Calculated properties

[SevenNet-0 (machine-learned potential)] Ga6BiPO14 [R3m]: formation enthalpy = -1.7 eV atom⁻¹
[PET-OMAD-S (machine-learned potential)] WGeSi [#12]: average volume per atom = 14 A^3/atom
[r2SCAN] SnGeSiN4 [#11], (010) facet, 7.9 Å film: surface energy per unit area = 2.0 J m-2
[PBE+D3(BJ)] Bi4InSbTe9 [#1]: calculated energy separation between the highest filled and lowest empty states = 0.105 eV
[PET-OMat-S (machine-learned potential)] Y2Ni2BiSb [#160], (11-20) facet, 9.1 Å film: surface energy per unit area = 1.1 J m-2
[vdW-DF-cx] 2H-WTe2 [P63/mmc]: calculated VBM–CBM gap = 0.8 eV; vs measured: WTe2 (1T', 6-layer polytype): band gap = 0.06 eV (quantum spin Hall monolayer on bilayer graphene/6H-SiC, ARPES)
[PBE] corundum-type In2O3 [R-3c], (10-11) surface, 9.2 Å film: ionization energy = 6.6 eV; vs measured: In2O3 (Ia-3): ionisation energy = 8.15 eV
[PET-MAD-S 1.6 (machine-learned potential)] SnC [#186], Ga_Sn (site 2 of 2), 1 in 16: energy of substitution = 0.1 eV